DFT results

With DFT (r2SCAN), we obtain for defect complex of an oxygen vacancy and an added hydrogen atom near the a-SiO2/a-InGaZnO4 heterointerface (model 2) (within non-crystalline SiO2, 1.8 Å from interface no. 2) (remark: one site in one model; the passivant doesn't stay bonded at the defect; its depth differs with its charge; this method missed its lab check) an O–H interatomic distance, q = +3 of 0.983 Å, a harmonic ν(O-H) at charge state +3 of 3388 cm⁻¹, an anharmonic oxygen-hydrogen stretching wavenumber, charge +3 of 3118 cm⁻¹, a harmonic ω(O-D) at charge state +3 of 2467 cm⁻¹ and an anharmonic O-D stretching frequency, charge state +3 of 2325 cm⁻¹. With DFT (r2SCAN), we obtain for an O vacancy with added H and F near the a-Al2O3/a-InGaZnO4 interface (within non-crystalline Al2O3, 0.4 Å from interface no. 2) (remark: one site in one model; this method missed its lab check) an O–H interatomic distance, q = +2 of 0.969 Å, a harmonic ν(O-H) at charge state +2 of 3701 cm⁻¹, an anharmonic oxygen-hydrogen stretching wavenumber, charge +2 of 3519 cm⁻¹, a harmonic ω(O-D) at charge state +2 of 2694 cm⁻¹ and an anharmonic O-D stretching frequency, charge state +2 of 2597 cm⁻¹.